bare Cu(111), surface Cu atom (bonded to 9 Cu, and to O of the adsorbate; level with the adsorbate-free surface's top heavy atom; one of 3 alike) beside intact adsorbed SO2, coverage 1.14 per nm²
functional: PBEsol ΔSCF on r2SCAN+rVV10 geometries
Cu 2p3/2 BE (vs. EF, one-point calibration to experiment): 932.51 eV
Cu 2p3/2 core-level shift with respect to the substrate line: -0.30 eV